According to DFT (PBEsol), monoclinic AlGaIn2N3Sb (space group Pm) has a near-Fermi-level density of states (DOS, window half-width ≈ 0.4 eV) of 0.156 states/eV per atom, a GH of 39.72 GPa, a Hill Young's modulus EH of 105.6 GPa, a highest Γ-point phonon frequency of the simulation cell of 716.9 cm^-1, a ΔH_mix relative to In2Ga2N3Sb (Pm) and In2Al2N3Sb (Pm) of 14.17 meV per atom and a ν (Hill average) of 0.330.